formula & symmetry & system & theory & Bader charge of the Ce atom in charge state +3 [e] & Bader charge of the Ce atom in charge state +2 [e] & Bader charge of the Ce atom in charge state +1 [e] \\
\hline
ferroelectric LiTaO$_3$ & R3c & point defect Ce$_\text{Li}$ & r2SCAN meta-GGA & 2.40 & 2.14 & 2.12 \\